Within r²SCANh, AsIn$_{3}$Sb$_{2}$ (I$\bar{4}$m2) is found to have a theoretical band gap of 0.24 eV.
Within PBEsol, In$_{2}$Ta$_{3}$Zr$_{3}$ (I4mm) is found to have a volume of 20.0 Å³ per atom.
Within PET-OMat-S (machine-learned potential), HfZrTi2V2Ru2 (P-4m2) is found to have a formation energy of -0.27 eV per atom.
Within PBEsol, In$_{6}$O$_{12}$W (R$\bar{3}$) (+3.6% [0001] uniaxial strain) is found to have a mean electron effective mass of 0.23 electron masses.
Within SevenNet-l3i5 (machine-learned potential), Al$_{3}$As$_{4}$In$_{3}$P$_{2}$ (P3m1) ((0001) biaxial strain, ε$_{∥}$ = +1.5%, ε$_{⊥}$ = 0) is found to have an energy relative to the unstrained cell of 4.857 meV/atom and a mean in-plane stress, positive in tension of 1.979 GPa.
LaSSb (Pmmn) (with the lattice vectors of LaAsS) was studied in LDA (remark: doubtful), where its density of states within about 0.4 eV of the Fermi level equals 0.106 states/eV per atom.
Within PBEsol, BiCa$_{2}$NbO$_{6}$ (C2/m) (-1% [010] uniaxial strain) is found to have a theoretical band gap of 1.87 eV.
W2S3Se (R3m) (-3.6% biaxial strain in the (0001) plane) was studied in r²SCAN+D3(BJ), where its volume equals 17.6 Å³ per atom.
Within r2SCAN, Al$_{2}$BiLaO$_{6}$ (Imm2) is found to have a mean electron effective mass of 0.38 electron masses.
Within PET-OMAD-S (machine-learned potential), AlPd$_{3}$ (I4/mmm) is found to have a volume of 14.3 Å³ per atom.
Within HSE06, Co$_{6}$NiTa$_{2}$Ti$_{2}$ (P3m1) is found to have a theoretical band gap of 0.00 eV.
Au$_{8}$InSn$_{2}$ (C2/m) ((001) biaxial strain, ε$_{∥}$ = -2.25%, ε$_{⊥}$ = 0) was studied in PBEsol, where its mean distance to the nearest neighbour equals 2.853 Å, its shortest distance from Au to its first shell of neighbours equals 2.842 Å and its longest distance from Au to its first shell of neighbours equals 3.083 Å.
Within PBEsol+DMFT, Br$_{2}$CrF (Immm) is found to have a theoretical band gap of 1.78 eV.
F$_{14}$In$_{2}$LuSc$_{3}$ (Imm2) was studied in PBEsol, where its formation energy equals -3.48 eV per atom.
Within r2SCAN, MgSc2O4 (Cmce) (on the lattice of MgLu2O4) is found to have a mean electron effective mass of 1.24 electron masses.
Within r²SCAN+rVV10, Ti6NiPt (Pm-3) is found to have a theoretical band gap of 0.00 eV.
Pt2AuAl (P4/mmm) was studied in PBEsol, where its lowest optical phonon at the zone centre (negative if imaginary) equals 68.95 cm⁻¹.
Within HSE06, ordered CaHf$_{0.5}$Ti$_{0.5}$O$_{3}$ (I4/m) (at a pressure of 6 GPa) (remark: doubtful) is found to have a hole mass (harmonic mean over directions) of 0.702 m_e.
Within r2SCAN, BaO$_{3}$Sb (Pm$\bar{3}$m) (at a pressure of 2 GPa) is found to have a Poisson's ratio (Hill average) of 0.275, a longitudinal speed of sound in a polycrystal of 6.187 km/s, a transverse speed of sound in a polycrystal of 3.446 km/s and an elastic Debye temperature of 463.6 K.
Within SOGGA, SnGe4Se5 (Immm) is found to have a volume of 22.1 Å³ per atom.
MnO$_{3}$Sr$_{2}$ (C2/c) (-2% isotropic strain within the (001) plane) was studied in PBEsol (remark: not the ground state), where its volume equals 14.9 Å³ per atom.
Within HSE06, Li2ZnGeS4 (Pmn21) is found to have a formation energy of -0.99 eV per atom.
Within AM05, La$_{2}$NiO$_{6}$Sn (P4/mmm) (at a pressure of 6 GPa) is found to have a net magnetic moment of 0.05 μB per atom.
C$_{12}$H$_{4}$Sb$_{2}$Se$_{2}$ (P$\bar{1}$) was studied in rVV10, where its density of states within about 0.4 eV of the Fermi level equals 0.123 states/eV per atom.
Within LDA, RhPtNiGa (F-43m) is found to have a formation energy of -0.36 eV per atom.
4Hc-tantalum(IV) selenide (+0.5% isotropic strain within the (0001) plane) was studied in r²SCAN+D3(BJ), where its strain normal to the (0001) plane equals -0.158 %.
Within HSE06, C$_{4}$MoSiTi$_{2}$ (C2/m) is found to have a density of states within about 0.2 eV of the Fermi level of 0.211 states/eV per atom.
Mg$_{3}$NbO$_{4}$ (Cmmm) was studied in HSE06 (remark: doubtful: a missing or small moment may come from starting with too little spin, or none), where its theoretical band gap equals 0.00 eV.
Mo$_{3}$S$_{2}$Te$_{6}$Ti (P3m1) was studied in rSCAN, where its theoretical band gap equals 0.00 eV.
CaIn2S4 (R3m) was studied in CAM-B3LYP, where its theoretical band gap equals 4.43 eV. Measurements on CaIn2S4 (Fd-3m) find a band gap of 1.98 eV.
F$_{4}$LaLi (P4/mmm) was studied in DD-r²SCANH, where its theoretical smallest direct gap equals 11.93 eV.
AlIrMnNb (F$\bar{4}$3m) was studied in LDA, where its density of states within about 0.2 eV of the Fermi level equals 0.132 states/eV per atom.